Ra(PF6)2 in R-3m, rhombohedral by r2SCAN+rVV10 → crystallographic density Dx 3.95 g cm⁻³, atomization energy per atom 4.45 eV per atom
Li8IrO6 in R-3, rhombohedral by r2SCAN → volume 8 Å³/atom